DFT results

* non-crystalline In–Ga–Zn oxide with [In]:[Ga]:[Zn] = 1:1:2, Zn atom (neighbours O at 1.91, 1.98 and 2.05 Å; nearest metal In at 3.00 Å; 2.16 Å from the defect) at an O vacancy holding one H (charge 0; as H on metal; the missing O was bonded to 1 In and 2 Zn; nearest metals In at 1.6 Å, Zn at 2.2 Å, Zn at 2.4 Å, Zn at 3.1 Å and Ga at 3.4 Å): r2SCAN (remark: not checked against measurements; a learned potential made the glass; it may ionize in a larger cell; the isotropic part lacks core polarization; this form is never the stable one in HSE06) Fermi contact term a_iso for ⁶⁷Zn 92.0 MHz, principal value of A(⁶⁷Zn) with the smallest magnitude 86.0 MHz, ⁶⁷Zn HFC tensor principal value of intermediate magnitude 89.0 MHz, ⁶⁷Zn hyperfine principal value (largest in magnitude) 102 MHz
* pair of neutral P and Fe atoms in vacuum, lowest-energy state found, with respect to the isolated atoms: scalar-relativistic PBE0 (remark: not checked against measurements) energy relative to the separated atoms at R = 0.5 Å 782.7 eV, energy relative to the separated atoms at R = 0.6 Å 453.7 eV, energy relative to the separated atoms at R = 0.7 Å 271.1 eV, energy relative to the separated atoms at R = 0.8 Å 157.8 eV, energy relative to the separated atoms at R = 0.9 Å 92.62 eV, energy relative to the separated atoms at R = 1 Å 55.99 eV
* methylated a-SiO2 slab modeling SiOCH, bearing 2.8 Si-CH3 groups and 1.4 OH groups per nm², HfCl4 adsorbed, 1.45 nm² supercell: r2SCAN+rVV10 (remark: one patch of a glass that a learned potential made; the slab may have a lower form) adsorption-induced change in cell dipole moment, positive with the positive end outward -0.83 e Å, adsorption-energy ZPE correction 0.01 eV, adsorption entropy from harmonic vibrational frequencies at 250 °C and 1 bar -170 J/(mol K)
* H-terminated Si(001)-(2×1) with nonrebonded SB steps, reaction BH3(g) + H* → BH2* + H2(g) (exchange with a surface group; the two bonds swap partners) at a surface Si atom at a step's edge, 4.73 nm² surface cell: r2SCAN+rVV10 (remark: not checked against measurements) precursor-state adsorption energy before reaction (negative = bound) -0.84 eV, E(separated products) − E(separated reactants) -0.09 eV, E_rxn with the gaseous product still adsorbed, relative to the separated reactants -0.11 eV, ΔE_des of the gaseous product 0.02 eV
* homolytic cleavage of the Pd–H bond in gaseous PdH: PBE0-D3(BJ)//ωB97X-D3(BJ) (remark: not checked against measurements) bond dissociation energy (BDE) at 0 K 2.30 eV
* HfBr4 bound to hydroxylated monoclinic HfO2(-111), areal OH densities: terminal 2.3/nm², bridging 2.3/nm², molecularly adsorbed at 0.76 per nm²: r2SCAN+rVV10 (remark: at best metastable, as a reacted form is lower in r2SCAN+rVV10; a bond of the surface opens) d_min(Br_ads-Hf_surf) 2.74 Å, d_min(Hf_ads-O_surf) 1.97 Å, largest Δd(Br-Hf) on adsorption 0.390 Å
* InGaZnO4 (R3m) with Sn on 6.25% of the In sites (7.7×10²⁰ cm⁻³), crystal with Ga and Zn in separate layers, periodic array of neutral dopants, at the undoped r2SCAN lattice, no spin-orbit coupling: LAK on r2SCAN geometries (remark: the same calculation in HSE06 missed its lab check) free-carrier optical mass for light polarised along c (rigid-band host, equal electron concentration) 0.400 m_0, optical mass tensor component normal to c for undoped host bands rigidly filled to the same electron density 0.391 m_0
* non-crystalline In–Ga–Zn oxide with [In]:[Ga]:[Zn] = 2:1:1, O atom (bonded to 1 Ga and 2 Zn; 3.04 Å from the defect) at an O vacancy holding two H (charge +2; as one H on metal and a hydroxyl; the missing O was bonded to 2 Ga and 1 Zn; nearest metals Ga at 1.8 Å, Ga at 1.9 Å, Zn at 2.1 Å, Ga at 2.5 Å and Ga at 3.7 Å): r2SCAN (remark: such values missed their lab check; a learned potential made the glass) ¹⁷O quadrupolar coupling constant C_Q 5.43 MHz, η (EFG) 0.43
* reaction Mo(C6H6)(CO)3* → Mo(cyclo[CCHCHCHCHCH])(CO)3* + H* on Mo(110) precovered with 11.4 O per nm², surface cell area 1.75 nm²: harmonic transition-state theory on rev-vdW-DF2 (remark: this method missed its lab check on clean surfaces' barriers; the layer has a lower arrangement that the search missed; the layer rearranges into a higher form than its reference, and a lower one may exist) log₁₀(k_−1/s⁻¹), reverse step, per site with θ = 1 for each reacting adsorbate, T = 300 °C 0.8, common logarithm of the reaction probability per surface collision from the gas phase at 300 °C, layer blocking not included -5.8
* oxygen vacancy with incorporated hydrogen near the interface of amorphous SiO2 on amorphous InGaZnO4, model 2, within non-crystalline SiO2, 1.8 Å from interface no. 2: r2SCAN (remark: one site in one model; the passivant doesn't stay bonded at the defect; includes a wider rearrangement of the stack; its depth differs with its charge; the same calculation in HSE06 missed its lab check) (+3/+1) charge transition level above the VBM of amorphous InGaZnO4 1.12 eV
* otherwise H-covered Si(001)-2×1, reaction SiH2Cl2(g) → SiH2Cl* + Cl* (dissociative adsorption; SiH2Cl goes to the Sn atom and Cl to the Si atom) at the two atoms of one dimer (bare Si and bare Sn), 2.36 nm² cell: r2SCAN+rVV10 (remark: this method missed its lab check on barriers; a barrierless path may exist) activation barrier relative to the adsorbed state 0.37 eV, E_TS relative to separated reactants -0.06 eV, reverse reaction barrier 1.75 eV, ΔE‡_overall, largest rise from any state to a subsequent one 0.37 eV
* Ti(CH3)Cl* -> Ti(CH3)* + Cl* on γ-TiAl(110) with Al termination: r2SCAN+rVV10//rev-vdW-DF2 (remark: this method puts whole depositions too far uphill; the energy of spin polarization is rev-vdW-DF2's; the slab's lower magnetic state isn't used) ΔE_r (each adsorbed species calculated separately) 1.05 eV
* polar orthorhombic (Pca21) Hf0.5Zr0.5O2 with Lu on 12.5% of the cation sites and Ta on 12.5% of the cation sites, at zero stress, single quasirandom Hf12Zr12Lu4Ta4O64 supercell without domain walls, tensor axes: 1 long axis, 3 along P (P = 0 in fluorite): LDA (remark: not checked against measurements) stiffness tensor element c44 89 GPa, stiffness tensor element c55 94 GPa, stiffness tensor element c66 134 GPa
* non-crystalline In–Ga–Zn oxide with [In]:[Ga]:[Zn] = 1:1:4, Zn atom (neighbours O at 1.94, 1.95, 1.98 and 1.99 Å; nearest metal Zn at 2.81 Å), undefected host, quenched structure no. 3: LAK ΔSCF on r2SCAN geometries (remark: not checked against measurements; a learned potential made the glass) E_B(Zn 2p) − ⟨E_B(Zn 2p, defect-free film)⟩ -0.07 eV
* pair of neutral Si and Rb atoms in vacuum, positive sign corresponds to δ+ on Rb, lowest electronic state obtained: scalar-relativistic r2SCAN μ at 0.5 Å separation 1.49 D, μ at 0.6 Å separation 3.10 D, μ at 0.7 Å separation 4.33 D, μ at 0.8 Å separation 4.35 D, μ at 0.9 Å separation 4.70 D, μ at 1 Å separation 4.28 D
* [Cd(OH)(H2O)5]+ in water, octahedrally coordinated, singlet spin state: B3LYP-D4/C-PCM with no outer waters harmonic frequency of the highest-energy normal mode 3833 cm^-1
* Ga1 In1 O4 Zn1 [P2/m], S_O, Ga and Zn in ordered rows, 0 charge state, oxygen site bonded to 1 Ga at 1.94 Å and 3 In at 2.21–2.23 Å: r2SCAN Bader charge on a single Ga atom at 2.2 Å from the defect centre 1.83 e, 3-atom average of the In net atomic charge (Bader) at 2.5 Å from the defect center 1.86 e, 5-atom average of the O net atomic charge (Bader) at 3.0 Å from the defect center -1.29 e, Bader charge on a single O atom at 3.1 Å from the defect centre -1.30 e, 5-atom average of the O net atomic charge (Bader) at 3.3 Å from the defect center -1.29 e, Bader charge on a single O atom at 4.2 Å from the defect centre -1.31 e
* borophosphosilicate glass (BPSG) with 3 B and 2 P atoms per 14 Si atoms (Si28B6P4O75 cell), reaction Si-O + HF → Si-F + H-O of one molecule with one Si-O bond, one representative site, d(Si–O) = 1.62 Å, ∠Si–O–Si = 143°, attacked Si bound to 4 O, leaving O to 2 Si: r2SCAN+rVV10 (remark: barely checked against measurements; the glass is a bond-switching model; probably about 0.2 eV too low, to judge by coupled cluster on molecules; the highest of 2 saddles) E_TS (vs. free gas + empty glass) 0.94 eV, energy barrier relative to the most stable pre-reaction complex at the bond 1.26 eV
* C40 NbSi2(0001) with a flat, clean surface, primitive surface cell: PBEsol + Boltzmann transport (remark: the same calculation in r2SCAN missed its lab check on pure metals) non-specularity 1 − p of electron scattering (0 if specular) 0.144, Δρ·d per surface, thick-film limit, averaged over current directions 4.36 μΩ cm nm, thick-film resistivity increase times thickness per surface for current along the lower-resistivity of two perpendicular in-plane axes 3.59 μΩ cm nm, resistivity increase times film thickness per surface in the thick-film limit, for current along the more resistive of two perpendicular surface axes 5.13 μΩ cm nm, non-specularity 1 − p of electron scattering, unrelaxed geometry (0 if specular) 0.157, (ρ_film − ρ_0)·t/2 for a thick film with two identical, totally diffuse surfaces 30.28 μΩ cm nm
* α-Al2O3 [R-3c], Ge_Al-O_i associate, charge state -3: r2SCAN (remark: such values missed their lab check) O 1s binding energy shift relative to defect-free bulk in the initial-state approximation (single atom 3.4 Å from the defect centre) -1.82 eV, O 1s binding energy shift relative to defect-free bulk in the initial-state approximation (single atom 3.5 Å from the defect centre) -1.57 eV, O 1s binding energy shift relative to defect-free bulk in the initial-state approximation (single atom 3.8 Å from the defect centre) -1.39 eV, O 1s binding energy shift relative to defect-free bulk in the initial-state approximation (single atom 3.9 Å from the defect centre) -1.65 eV, mean initial-state O 1s binding energy shift of 2 atoms at 4.6 Å from the defect centre, relative to the pristine crystal -1.78 eV
* non-crystalline In–Ga–Zn oxide with [In]:[Ga]:[Zn] = 4:2:3, Ga atom (bonded to 4 O; 2.19 Å from the defect) at interstitial H (charge -1; as a hydroxyl; nearest metals Ga at 2.2 Å, Zn at 2.2 Å, Ga at 2.5 Å, Zn at 2.6 Å and In at 3.1 Å): HSE06 on r2SCAN geometries (remark: such values missed their lab check; a learned potential made the glass; metals trap two of the electrons, and in HSE06 such forms are almost never as stable as charge +1; includes a lasting rearrangement of the glass) C_Q(⁷¹Ga) 13.0 MHz
* Ni1 Si1 [Pnma], Ni_i, interstitial void site, not a split interstitial, lowest-energy configuration found: r2SCAN + dilute-defect thermodynamics with r2SCAN vibrations (remark: not checked against measurements) log10 of the equilibrium defect site fraction (per lattice site) at 400 °C, on-stoichiometry -9.1, base-10 logarithm of the equilibrium number of defects per lattice site at 400 °C in off-stoichiometric material with 0.2 at.% excess nickel -3.8, base-10 logarithm of the equilibrium number of defects per lattice site at 400 °C in off-stoichiometric material with 0.2 at.% excess silicon -15.4
* P42/nmc ZrO2 containing 6.25 cation% Sn and non-compensating O vacancies on 3.12% of the O sublattice, fully relaxed Zr30Sn2O62 supercell, one special quasi-random structure: r2SCAN+rVV10 (remark: not checked against measurements) arithmetic mean of the Voigt and Reuss bulk moduli 182 GPa, VRH shear modulus 60 GPa
* C [Fd-3m], As_C: HSE06 (remark: a further charge may be stable; this method missed its lab check) maximum stable charge state, q_max 1 e, lowest value of q among the stable charge states 0.00 e